| Compound | Symmetry | System | Method | Remark | Result |
|---|---|---|---|---|---|
| Co3 Fe1 S8 | R-3, rhombohedral | - | DFT-PBE | - | density of states N(E) averaged over approximately EF ± 0.4 eV 0.430 states/eV per atom; spin polarization near the Fermi level 61.76 %; largest local spin magnetic moment μ_spin 0.842 μ_B |
| Ta4CN | P312 | - | DFT-PBEsol | - | density of states N(E) averaged over approximately EF ± 0.4 eV 0.320 states/eV per atom; ΔE relative to the P31m configuration -15.67 meV atom⁻¹ |
| C1 Ga4 | R-3m, rhombohedral | -0.5% isotropic strain within the (0001) plane | DFT-PBE | - | density of states N(E) averaged over approximately EF ± 0.4 eV 0.287 states/eV per atom; strain energy per atom 0.368 meV atom⁻¹; avg. in-plane stress (+ = tension) -0.478 GPa |
| Hf1 N2 Ti1 | P3m1, trigonal | +1% uniaxial strain parallel to [1-100] | DFT-PBEsol | - | density of states N(E) averaged over approximately EF ± 0.4 eV 0.348 states/eV per atom; strain energy per atom 1.256 meV atom⁻¹; σ (uniaxial, tension positive) 4.139 GPa |
| N3 Nb2 V1 | P-6m2, hexagonal | under biaxial strain of +3.6% in the (0001) plane, other dimensions fixed | rSCAN | - | density of states N(E) averaged over approximately EF ± 0.4 eV 0.215 states/eV per atom |
| BaLaCd10 | Pmmm | - | DFT-PBE | - | density of states N(E) averaged over approximately EF ± 0.4 eV 0.537 states/eV per atom |
| Hf1 Nb2 O9 Pb3 | Cmmm, orthorhombic | - | DFT-PBEsol | - | density of states N(E) averaged over approximately EF ± 0.4 eV 0.309 states/eV per atom |
| Mo2 S7 Se1 Sn2 | P3m1, trigonal | +0.5% uniaxial strain parallel to [11-20] | PBE+D3(BJ) | - | density of states N(E) averaged over approximately EF ± 0.4 eV 0.188 states/eV per atom; strain energy per atom 0.193 meV atom⁻¹; σ (uniaxial, tension positive) 0.717 GPa |
| In2 Pt8 Te1 | P4/mmm, tetragonal | -4.5% isotropic strain within the (001) plane | DFT-PBEsol | - | density of states N(E) averaged over approximately EF ± 0.4 eV 0.485 states/eV per atom; strain energy per atom 52.30 meV atom⁻¹; avg. in-plane stress (+ = tension) -12.24 GPa |
| Co7 Ge3 Si3 Ti4 | R3m, rhombohedral | pressure: 4 GPa | DFT-PBEsol | - | density of states N(E) averaged over approximately EF ± 0.4 eV 0.736 states/eV per atom |
| NbWTi2Se8 | P3m1 | at 6 GPa | PW91 | - | density of states N(E) averaged over approximately EF ± 0.4 eV 0.423 states/eV per atom |
| VSiC2 | P3m1 | spins alternating (0001) planes | DFT-PBE | - | density of states N(E) averaged over approximately EF ± 0.4 eV 0.559 states/eV per atom; largest local spin magnetic moment μ_spin 0.000 μ_B; energy difference E − EFM (reference initialized as FM) 6.41 meV per V atom |
| ReTcB4 | C2/m | +1.5% biaxial strain in the (001) plane | DFT-PBE | - | density of states N(E) averaged over approximately EF ± 0.4 eV 0.226 states/eV per atom |
| Al5 Co4 Nb1 Ti2 | Pm, monoclinic | -2.25% isotropic strain within the (100) plane | DFT-PBE | - | density of states N(E) averaged over approximately EF ± 0.4 eV 0.765 states/eV per atom |
| P2 S1 Se1 Th2 | P21/m, monoclinic | pressure: 1 GPa | DFT (r2SCAN) | - | density of states N(E) averaged over approximately EF ± 0.4 eV 0.225 states/eV per atom |
| HfW2TiO8 | P2/m | +2.4% biaxial strain in the (001) plane | DFT-PBE | - | density of states N(E) averaged over approximately EF ± 0.4 eV 0.590 states/eV per atom |
| Co2Ni3Si10 | R-3m | +1.5% uniaxial strain along [0001] | DFT (LDA) | - | density of states N(E) averaged over approximately EF ± 0.4 eV 0.195 states/eV per atom |
| Mg1 O8 Ti4 | R-3m, rhombohedral | +0.8% isotropic strain within the (0001) plane | GFN1-xTB (tight binding) | - | density of states N(E) averaged over approximately EF ± 0.4 eV 0.720 states/eV per atom |
| Al1 Hf1 N3 Zr1 | P3m1, trigonal | constrained to the HfZrCrN3 lattice | BLYP | - | density of states N(E) averaged over approximately EF ± 0.4 eV 0.193 states/eV per atom |
| N6 Nb4 V1 Zr1 | P3m1, trigonal | pressure: 12 GPa | DFT-PBEsol | - | density of states N(E) averaged over approximately EF ± 0.4 eV 0.504 states/eV per atom |
| SnGe10Si | Pm | +1.5% shear strain between [001] and [010] | DFT-PBE | - | density of states N(E) averaged over approximately EF ± 0.4 eV 0.052 states/eV per atom |
| Al2 Ni7 Si2 | P-6m2, hexagonal | - | DFT-PBEsol | - | density of states N(E) averaged over approximately EF ± 0.4 eV 0.489 states/eV per atom |
| alpha-Ta5Si3 | I4/mcm | started as Fmmm | DFT (r2SCAN) | - | density of states N(E) averaged over approximately EF ± 0.4 eV 0.324 states/eV per atom |
| Mo3ReS8 | Imm2 | -1% biaxial strain in the (010) plane | PBE+D3(BJ) | - | density of states N(E) averaged over approximately EF ± 0.4 eV 0.233 states/eV per atom; strain energy per atom 2.634 meV atom⁻¹; avg. in-plane stress (+ = tension) -2.372 GPa |
| Cr3SnO8 | Pmmm | - | DFT-PBE | - | density of states N(E) averaged over approximately EF ± 0.4 eV 0.333 states/eV per atom; spin polarization near the Fermi level 99.93 %; largest local spin magnetic moment μ_spin 1.798 μ_B |
| FeB-type HfSi | - | - | MS2 | - | density of states N(E) averaged over approximately EF ± 0.4 eV 0.258 states/eV per atom |
| Fe3 La1 Si2 | P6/mmm, hexagonal | without spin polarization | DFT (LDA) | doubtful | density of states N(E) averaged over approximately EF ± 0.4 eV 1.446 states/eV per atom |
| Ni1 Ru3 Si8 | Pmmm, orthorhombic | constrained to the Co3NiSi8 lattice | LAK | - | density of states N(E) averaged over approximately EF ± 0.4 eV 0.306 states/eV per atom |
| Nb1 Se4 Te4 W3 | P3m1, trigonal | - | r²SCAN+rVV10 | - | density of states N(E) averaged over approximately EF ± 0.4 eV 0.228 states/eV per atom |
| Pb2 Sn1 Ti12 Tl1 | P-6m2, hexagonal | - | DFT (r2SCAN) | - | density of states N(E) averaged over approximately EF ± 0.4 eV 1.120 states/eV per atom |
| Ir2 O8 Ru1 Ti1 | Pmmm, orthorhombic | - | LAK | - | density of states N(E) averaged over approximately EF ± 0.4 eV 0.451 states/eV per atom |
| Ge4 Pb1 Si4 Sn3 | Cm, monoclinic | +1% uniaxial strain parallel to [010] | vdW-DF-C09 | - | density of states N(E) averaged over approximately EF ± 0.4 eV 0.060 states/eV per atom |